According to LDA, wurtzite-structure GaN with 25% of its cation sites occupied by Sb (fully relaxed, single Ga36Sb12N48 SQS) (remark: not checked against measurements; the gap is narrow, which makes responses unsure) has a longitudinal sound speed along c at open circuit of 6.55 km/s.

According to HISS + transition-state theory with r²SCAN prefactors, an O vacancy in amorphous Ga-Zn oxide (Ga:Zn = 2:1) (168-atom sample no. 1) (remark: a learned potential made the glass; not checked against measurements) has an activation energy of the defect's diffusivity (charge +2, 100 to 400 °C) of 2.30 eV and a log10 of the diffusivity's Arrhenius prefactor in cm²/s (charge +2, 100 to 400 °C) of -1.3.

According to ωB97M-V/SMD//B3LYP-D4, the aqueous cleavage of the Si-O bond of SiF2-O in the ring SiF2O(SiH2O)4 (a cluster model of SiO2) by H3PO4 (associative pathway, 3 additional explicit waters, etchant concentration 1 mol/L) (remark: this method missed its lab check) has a gas-phase electronic part of the Gibbs energy barrier at 25 °C of -107.4 kJ/mol, a continuum solvation part of the Gibbs energy barrier at 25 °C of 83.3 kJ/mol, a zero-point part of the Gibbs energy barrier at 25 °C of 8.6 kJ/mol, a thermal enthalpy part of the Gibbs energy barrier at 25 °C of -3.6 kJ/mol and an entropic (-TΔS) part of the Gibbs energy barrier at 25 °C of 68.6 kJ/mol.

According to RPBE ΔSCF on r²SCAN+rVV10 geometries, a Cl atom (bonded to Ti, and to Rh of the surface; one of 2 alike) of intact adsorbed TiCl4 on bare Rh(111) (coverage 1.01 per nm²) (remark: its lab check passed, but had no case like this) has a core-level Cl 2p3/2 binding energy (from the Fermi level, calibrated to one measured line) of 198.40 eV.

According to ωB97M-V//ωB97X-D3(BJ), the formation of the MoO⁺/OH⁻ ion pair in electron collisions with free MoO(OH) molecules (remark: not checked against measurements; a ground state's spin is unsure) has a thermochemical threshold energy at 0 K of 10.78 eV.

At the B2GP-PLYP-D3(BJ)//ωB97X-D3(BJ) level, the gas-phase dissociative electron attachment e⁻ + Ge(SMe)4 → Ge(SMe)3 + SMe⁻ (remark: not checked against measurements) shows a thermochemical threshold energy at 0 K of 1.41 eV.

According to HSE06 + Boltzmann transport with a constant relaxation time, LaOs4B4 (P42/n, #86) (relaxed using the r2SCAN functional) (remark: the same calculation in r2SCAN missed its lab check on Hall coefficients for a constant mean free path) has an ordinary weak-field Hall coefficient at 295 K (negative if electron-like) (field along a) of 5.44 ×10⁻¹⁰ m³/C, an ordinary weak-field Hall coefficient at 295 K (negative if electron-like) (field along c) of 4.82 ×10⁻¹⁰ m³/C and an ordinary weak-field Hall coefficient at 295 K (negative if electron-like) (averaged over directions) of 5.23 ×10⁻¹⁰ m³/C.

According to ωB97M-V//ωB97X-D3(BJ), the gas-phase dissociation i-C3F7 → CF3CCF3 + F (parent molecule: heptafluoroisopropyl radical) (remark: not checked against measurements) has a bond dissociation energy at 0 K of 5.19 eV.

At the r²SCAN+rVV10 level, a vacuum-separated ZrO2 (112) slab containing 8 cation planes and constructed from the tetragonal structure (space group P42/nmc) (indexing cell 3.6 Å × 3.6 Å × 5.2 Å, H2O uptake of 1 per 37 Å² per side) (remark: not checked against measurements; it may have no barrier to the lower form; only metastable) shows a mean cation Bader charge in cation layer 1 (counted from the surface, mean of both faces) of 2.65 e, a mean cation Bader charge in cation layer 2 (counted from the surface, mean of both faces) of 2.66 e, a mean cation Bader charge in cation layer 3 (counted from the surface, mean of both faces) of 2.70 e and a mean cation Bader charge in cation layer 4 (counted from the surface, mean of both faces) of 2.68 e.

According to HSE06 on r²SCAN geometries, an O atom (bonded to 3 Ga at 1.85 to 2.08 Å) in Ga2O3 with an amorphous structure (pristine, quenched model 1) (remark: such values missed their lab check; a learned potential made the glass) has a quadrupole coupling C_Q of ¹⁷O of 4.46 MHz.

At the collision-limit rate theory on CCSD(T)//ωB97X-D3(BJ) level, the gas-phase ligand exchange ScBr3 + Al(CH3)3 → Sc(CH3)Br2 + Al(CH3)2Br (remark: not checked against measurements; no saddle was found, and the real rate may be far lower; the pair may be trapped as a complex) shows a log10 of an upper bound on the rate constant in cm³ molecule⁻¹ s⁻¹ (100 °C, high-pressure limit) of -14.8, a log10 of an upper bound on the rate constant in cm³ molecule⁻¹ s⁻¹ (200 °C, high-pressure limit) of -13.3, a log10 of an upper bound on the rate constant in cm³ molecule⁻¹ s⁻¹ (300 °C, high-pressure limit) of -12.3 and a log10 of an upper bound on the rate constant in cm³ molecule⁻¹ s⁻¹ (400 °C, high-pressure limit) of -11.6.

According to HSE06 on r²SCAN geometries, an extra Ni atom in hydrogenated amorphous silicon carbonitride (SiCN:H) with 39% H (mean over cells' lowest sites) (remark: not checked against measurements; the glass is a bond-switching model) has a transition level above valence band (+2/+1) of 0.65 eV, a transition level above valence band (+1/0) of 2.10 eV and a transition level above valence band (0/-1) of 3.14 eV.

According to LAK on r²SCAN geometries, a Ga atom (bonded to 5 O; 3.46 Å from the defect) at interstitial H (charge -1; as H on metal; nearest metals Ga at 1.5 Å, In at 3.0 Å, In at 3.0 Å, Ga at 3.1 Å and Ga at 3.2 Å) in In-Ga-O in the amorphous phase (In:Ga at. ratio 1:2) (remark: such values missed their lab check; a learned potential made the glass; usually not the lowest form at this charge) has a quadrupole coupling C_Q of ⁷¹Ga of -23.2 MHz.

According to LAK + Landauer transport, interstitial N at the (101)[010] symmetric tilt grain boundary in θ-CuAl2 (1.08 solute atoms per nm²) (remark: the same calculation in r2SCAN missed its lab check on pure metals' clean boundaries; a lower structure of the clean boundary exists; may not be converged) has a specific resistance added to the clean boundary's of 0.064 fΩ m², a specific resistance of 0.741 fΩ m², a mean electron reflection probability of 41.5 % and a Landauer conductance per area of 0.5602 ×10¹⁵ S/m².

According to r²SCAN-D4//ωB97X-D3(BJ), the gas-phase dissociative ionization e⁻ + MnMe2 → MnMe + CH3⁺ + 2 e⁻ (remark: not checked against measurements; a ground state's spin is unsure) has a thermochemical threshold energy at 0 K of 12.71 eV.

At the RPBE-D3//r²SCAN+rVV10 level, adsorbed CH4 on an isolated S-deficient MoS2 monolayer, one out of every 16 upper-face S atoms being absent (undissociated, 0.72 molecules/nm²) (remark: not checked against measurements) shows an adsorption energy (negative if bound) of -0.20 eV.

According to optB88-vdW//rev-vdW-DF2, the reaction Ni(CH2CHCH2)Cp(g) + AlI3(g) → NiAl(s) + 8/5 CpH(g) + 13/10 I2(g) + 2/5 HI(g) (remark: this method missed its lab check, putting depositions too far uphill) has an electronic reaction energy of 1.34 eV, a reaction free energy with each gas at 1 bar (200 °C) of 0.52 eV, a reaction free energy with each gas at 1 bar (300 °C) of 0.37 eV and a reaction free energy with each gas at 1 bar (400 °C) of 0.22 eV.

According to B2GP-PLYP-D3(BJ)//ωB97X-D3(BJ), the gas-phase dissociation CoCl2(C2H4) → CoCl(C2H4) + Cl (remark: not checked against measurements; spin-contaminated) has a bond dissociation energy at 0 K of 3.00 eV.

According to TASK, Li2RhGa (F-43m, #216) (remark: not checked against measurements) has a product ρλ of resistivity and mean free path (constant mean free path) of 9.67 ×10⁻¹⁶ Ω m².

At the r²SCAN+rVV10 level, t-phase HfO2 (space group P42/nmc) with 9.38 cation% Si (fully relaxed, single Hf29Si3O64 SQS) (remark: not checked against measurements; the tetragonal cell is distorted, and is tetragonal only on average) shows a mean optical permittivity of 4.59.

At the DD-PBE0 level, H interstitial in amorphous In-Ga-Zn-O (In:Ga:Zn = 1:3:2) (N = 168 atoms, sample 1) (remark: a learned potential made the glass; the activation energy is too high, to judge by measurements) shows a long-range migration barrier from the deepest site (charge +1) of 1.43 eV.

At the r²SCAN+rVV10 level, dicobalt hexacarbonyl tert-butylacetylene adsorbed on bare α-quartz SiO2(0001), closed by siloxane bridges (undissociated, 0.70 molecules/nm²) shows a net Bader charge on the adsorbate of 0.00 e and a vacuum level shift on adsorption of 0.24 eV.

According to r²SCAN, Ba on Mg's site in MgO (Fm-3m) (neutral) has a distance from Ba to O (the 6 nearest O) of 2.37 Å and a stretching force constant between Ba and O (the 6 nearest O) of 8.3 eV/Å².

According to optB88-vdW//r²SCAN+rVV10, the reaction O-H* + SiMe2(nOct)(NMe2) → O-SiMe2(nOct)* + HNMe2 (SiMe2(nOct)(NMe2) = (dimethylamino)dimethyl(octyl)silane) on a-Al2O3 slab with 7.2 surface OH per nm² (slab cell with a surface area of 2.22 nm²) (remark: r2SCAN+rVV10 missed its lab check on barriers; a lower path may exist; crowded by its periodic images; one patch of a glass that a learned potential made; the slab has a lower form) has an activation barrier (from the adsorbed state) of 1.22 eV.

At the r²SCAN level, an added O atom (bonded to 1 Al at 1.87 Å and 2 Ti at 1.88 to 2.10 Å; 2.1 Å into the amorphous Al2O3 from the electrode's outer plane) at interstitial O (2.1 Å into the amorphous Al2O3 from the electrode's outer plane) in a stack of TiN(001)/amorphous Al2O3/TiN(001) with an excess of 5.2 O atoms nm⁻² (remark: one small model of the interface; the stack has a lower, rebuilt form; includes a wider rearrangement of the stack; atoms move off their sites) shows a Bader charge of O (ground state) of -1.40 e and a gain of electrons on the atom with a core hole (in the bands within about 1 eV of the Fermi level) of 0.00.

At the one-shot HSE06 on r²SCAN+rVV10 orbitals and geometries level, a vacuum-separated HfO2 (111) slab containing 5 cation planes and constructed from the non-centrosymmetric orthorhombic structure (space group Pca2_1) (P ∥ c, 6 H2O(ads) per face, 45 Å² cell) (remark: not checked against measurements) shows an energy of the crystal that it was cut from relative to the bulk monoclinic (P21/c) phase of 71.9 meV per cation.

At the PBEsol ΔSCF on r²SCAN geometries level, a N–C defect pair (NO–CO) in ordered Hf0.5Zr0.5O2 (Pc, #7) (polar orthorhombic phase, Hf and Zr in alternate (001) planes, charge -1, on the O site with 2 Hf at 2.12 to 2.24 Å and 2 Zr at 2.15 to 2.26 Å and the O site with 2 Zr at 2.04 to 2.16 Å and 1 Hf at 2.13 Å, atom: Hf with 5 O at 2.03 to 2.36 Å, 1 N at 2.07 Å and 1 C at 2.31 Å, 2.1 Å from the defect) (remark: such values missed their lab check, which had only other elements; the frozen core may make Hf's shifts 10 to 20% too large) shows a core-level Hf 4f binding-energy shift (relative to the perfect crystal) of -1.08 eV.

At the scalar-relativistic r²SCAN level, an isolated system of one neutral vanadium atom and one neutral mercury atom (lowest unrestricted SCF solution located) shows an expectation value of S² (1.3 Å apart) of 8.76, an expectation value of S² (1.4 Å apart) of 8.76, an expectation value of S² (1.5 Å apart) of 8.76, an expectation value of S² (1.6 Å apart) of 8.76, an expectation value of S² (1.8 Å apart) of 8.76 and an expectation value of S² (2 Å apart) of 8.76.

At the B2GP-PLYP-D3(BJ)//ωB97X-D3(BJ) level, the EI fragmentation Sn(NCO)4 + e⁻ → [NCO]⁺ + Sn(NCO)3 + 2e⁻ (gas phase) (remark: not checked against measurements) shows a thermochemical threshold energy at 0 K of 15.39 eV.

According to r²SCAN+rVV10, indium- and yttrium-codoped wurtzite AlN, with 8.33% and 8.33% of cation sites occupied, respectively (fully relaxed, single Al40In4Y4N48 SQS) has a static permittivity perpendicular to c (at fixed strain) of 8.79 and a static permittivity along c (at fixed strain) of 10.44.

At the RPBE//r²SCAN+rVV10 level, the reaction NH2* → NH2(g) (desorption of a radical) at a surface C atom on otherwise H-covered 4H-SiC(000-1) (a neighbouring C bears H, 0.98 nm² cell) (remark: not checked against measurements) shows a desorption energy of 2.97 eV.

According to r²SCAN, an In atom (bonded to 5 O; 3.08 Å from the defect) at interstitial H (charge -1; as H on metal; nearest metals Zn at 1.7 Å, Zn at 1.7 Å, Ga at 2.8 Å, Zn at 3.0 Å and In at 3.1 Å) in amorphous mixed oxide of indium, gallium and zinc in the atomic proportions 5:1:6 (remark: not checked against measurements; a learned potential made the glass; usually not the lowest form at this charge; without the cell's charged background, about 0.2 eV higher per unit of positive charge; with the core hole its sign may differ) has an initial-state In 1s binding-energy shift (relative to its element's mean in the defect-free film) of -0.01 eV and an initial-state In 1s binding-energy shift (relative to the same atom without the defect) of -0.01 eV.